{"compound": "rhombohedral CrF6Rb", "space_group": "R-3, #148", "method": "HSE03", "remark": "doubtful", "lowest optical phonon at the zone centre (negative if imaginary) [cm⁻¹]": -169.0}
{"compound": "tetragonal V3W5", "space_group": "P4/mmm, #123", "method": "PBEsol", "density of states within about 0.2 eV of the Fermi level [states/eV per atom]": 0.516, "shear modulus (Hill average) [GPa]": 105.5, "Young's modulus (Hill average) [GPa]": 280.9, "elastic constant C11 [GPa]": 463.9, "elastic constant C12 [GPa]": 180.3, "elastic constant C13 [GPa]": 183.1}
{"compound": "tetragonal Au4HfMgZn2", "space_group": "P4/mmm, #123", "method": "MACE-MPA-0 (machine-learned potential)", "energy of formation [eV per atom]": -0.4}
{"compound": "trigonal Hf2PtSe8Sn", "space_group": "P3m1, #156", "method": "r2SCAN+rVV10", "volume [Å³ per atom]": 25}
{"compound": "Hf3TaCN3", "space_group": "Pmmm", "method": "HSE06", "density of states within about 0.2 eV of the Fermi level [states/eV per atom]": 0.249, "shear modulus (Hill average) [GPa]": 179.7, "Young's modulus (Hill average) [GPa]": 447.8, "Poisson's ratio (Hill average)": 0.246, "longitudinal speed of sound in a polycrystal [km/s]": 6.190, "transverse speed of sound in a polycrystal [km/s]": 3.592}
{"compound": "trigonal CsO8S2Sc", "space_group": "P-3m1, #164", "method": "r2SCAN+D3(BJ)-ATM", "volume [Å³ per atom]": 17}
{"compound": "hexagonal N5NbTa4", "space_group": "P-6m2, #187", "method": "SevenNet-l3i5 (machine-learned potential)", "remark": "without LO-TO splitting", "top optical phonon [cm⁻¹]": 681}
{"compound": "tetragonal BCaGe2Ru2", "space_group": "P4/mmm, #123", "method": "PET-OMAD-S (machine-learned potential)", "remark": "without LO-TO splitting", "top optical phonon [cm⁻¹]": 593}